First-principles data

At the HSE06 on r²SCAN geometries level, the P vacancy at the P core of the 30° Shockley partial in InP in F-43m (Burgers vector 1/6⟨112⟩, line along ⟨110⟩, glide plane (111), core structure: glide set, with its core atoms paired along the line, one defect per 16.7 Å of line) (remark: the same calculation in r2SCAN missed its lab check in Si; includes the potential of a charged line, which depends on the cell) shows a defect–dislocation interaction energy, attraction counted as positive, Fermi energy 0.55 eV above the valence band edge of 0.79 eV and a defect–dislocation interaction energy, attraction counted as positive, Fermi energy 1.29 eV above the valence band edge of 1.72 eV. According to B3LYP-D4/C-PCM, the aqueous cleavage of the Si-N bond of SiF3-NHSi(OH)3 (a cluster model of silicon nitride) by H3PO4 (3 further explicit waters, etchant at 1 mol/L, associative path) (remark: this method missed its lab check; another path, with a much lower barrier, may be taken instead; ωB97M-V's Si-N barriers are far below those from measured etch rates) has a Gibbs free energy at 25 °C of the upper point relative to the lower point (points taken from the ωB97M-V barrier) of 31.3 kJ/mol. According to PBEsol on HSE06 geometries, the Os(Ga) defect in beta-Ga2O3 in C2/m, monoclinic (charge +2, spin 3/2, on the Ga site with 6 O at a mean 2.00 Å, about Cs symmetry, nucleus: O with 2 Ga at 1.89 Å and 1 Os at 1.94 Å, 1.94 Å from the atom with the most spin) has an isotropic hyperfine interaction with the oxygen-17 nucleus of -1.99 MHz, an electron–nuclear dipolar coupling constant T for ¹⁷O (A∥ = A_iso + 2T) of -5.67 MHz, a ¹⁷O C_Q of 5.58 MHz and a N↑ − N↓ in the atom's Voronoi cell of 0.170 electrons. According to r²SCAN+rVV10, Y:HfO2 in the antipolar Pbca phase, 6.25 cation% Y, with compensating V_O on 1.56% of O sites (clamped to the polar phase's (001) plane at +1% biaxial strain, in its own lowest orientation, one quasi-random Hf30Y2O63 cell) has an effective coordination number of Y of 6.9, a mean bond length at Y sites of 2.291 Å, an effective coordination number of Hf of 6.7, a mean bond length at Hf sites of 2.133 Å, an effective coordination number of O of 3.4 and a mean bond length at O sites of 2.138 Å. At the r²SCAN+rVV10 level, single Sr atom on freestanding pristine monolayer GaSe (remark: not checked against measurements) shows a barrier to cross the sheet from its landing position of 2.11 eV. According to r²SCAN on r²SCAN+rVV10 geometries, a surface O atom (bonded to H and Hf, and to Zr of the adsorbate; 1.5 Å below the adsorbate-free surface's top heavy atom) beside the adsorbed product of the step O-H* + ZrCl4 → O-ZrCl3* + HCl on am-HfO2 with a surface OH concentration of 6.7 per nm² (coverage 0.84 per nm²) (remark: one small patch, and a learned potential made the glass; the product may have lower forms) has a Q_Bader of O (ground state) of -1.31 e and a Bader atomic charge q(O) in the core-hole final state, hole charge counted of -0.81 e. At the rev-vdW-DF2//r²SCAN+rVV10 level, the etch step (*Ge)2(*GeH)GeBr + H2O(g) → (*Ge)2GeBr(OH) + *GeH2 (H2O breaking the Ge-Ge dimer bond) on H/Ge(100)-(2×1) with H-Ge-Ge-H dimers (1.28 nm² cell) (remark: not checked against measurements) shows an adsorption energy of the pre-reaction complex (negative if exothermic) of -0.27 eV and a ΔE (separated reactants → product) of 0.06 eV. According to HSE06 hybrid DFT, a nearest-neighbor Hf(Zr)–Ge(Zr) pair in monoclinic ZrO2 in P21/c, monoclinic (charge +1, spin 1/2, about C1 symmetry, nucleus: O with 3 Zr at 2.06 to 2.15 Å, 2.62 Å from the atom with the most spin) has an isotropic hyperfine interaction with the oxygen-17 nucleus of -11.0 MHz, an electron–nuclear dipolar coupling constant T for ¹⁷O (A∥ = A_iso + 2T) of -12.1 MHz, a ¹⁷O C_Q of -0.66 MHz, an EFG asymmetry parameter η of 0.85, a N↑ − N↓ in the atom's Voronoi cell of 0.070 electrons and a PAW-sphere s spin population of the atom of 0.002 electrons.